Computed values

[HSE06 hybrid DFT] bixbyite scandium sesquioxide, Al-for-Sc substitution (Al_Sc), on the 8a site with 6 O neighbours at a mean 2.12 Å: distance of the Al atom from the lattice site, charge +2 = 0.19 Å